Simulation summary

r2SCAN+rVV10 run on RbGeNbS5 (space group #2) finished: mean Bader charge on rubidium atoms = 0.85 e, mean Bader charge on germanium atoms = 1.41 e, mean Bader charge on niobium atoms = 2.04 e, mean Bader charge on sulfur atoms = -0.86 e
r2SCAN meta-GGA run on Ni9Mn2Mg (space group #123) finished: magnetic moment per atom = 0.99 μB per atom
r2SCAN meta-GGA run on Pt4Rh2W (space group #12) finished: reflectivity at 450 nm = 70 %, reflectivity at 550 nm = 70 %, reflectivity at 633 nm = 69 %, reflectivity at 650 nm = 69 %
r2SCAN meta-GGA run on GaInZn2O5 (space group #194) finished: 4s-projected electron count per Ga site in the occupied bands = 0.5, barycentre of the filled part of the Ga 4s band referenced to the valence band edge Ev = -6.26 eV, 4p-projected electron count per Ga site in the occupied bands = 0.7, barycentre of the filled part of the Ga 4p band referenced to the valence band edge Ev = -4.24 eV, 2p-projected electron count per O site in the occupied bands = 5.1, barycentre of the filled part of the O 2p band referenced to the valence band edge Ev = -2.62 eV
r2SCAN meta-GGA run on SnIn2Au7Sb2 (space group #12) finished: DOS at EF = 0.31 per eV per atom
r2SCAN meta-GGA run on PtTh (space group #63) finished: real part of the dielectric constant at a wavelength of 633 nm = -4.4, ε2 at 633 nm = 15
r2SCAN meta-GGA run on Pt7InSb2 (space group I4/mmm) finished: ΔHf = -0.38 eV atom⁻¹
r2SCAN meta-GGA run on Ca2YVO6 (space group P21/c) finished: ΔHf = -3.19 eV atom⁻¹